We ran HSE06 on a nitrogen dangling bond with two Si neighbours and one Ga neighbour plus an added F atom, near the interface of Si3N4 grown on the polar faces of GaN (1.1 Å from the Ga-face GaN (0001) interface (interface 1) into the amorphous Si3N4) (remark: one site in one model; one charge is only metastable; the glass itself may hold the carrier; a lower structure may be missing; a nearby site is lower; a lower state of another sort isn't counted; the defect moves or rebonds away from this site; the carrier is trapped on other atoms nearby; this method missed its lab check) and found that its Et − Ev (+1/0), GaN is 0.22 eV.
When V_Ga near the Al2O3/GaN(0001) interface (0.8 Å into the GaN from its (0001) gallium-face interface with Al2O3 (interface 1)) is calculated with HISS (remark: one site in one model; includes a wider rearrangement of the stack; the same calculation in HSE06 missed its lab check), the Et − Ev (-2/-3), GaN is 2.72 eV.
We ran TASK on a Ga vacancy near the SiO2/GaN interface, polar faces (1.2 Å inside GaN from its N-polar (000-1) interface with SiO2 (interface 2), bonded to 4 N) (remark: one site in one model; one charge is only metastable; includes a wider rearrangement of the stack; not converged with the cell's size; the same calculation in HSE06 missed its lab check) and found that its Et − Ev (+4/+3), GaN is -0.51 eV.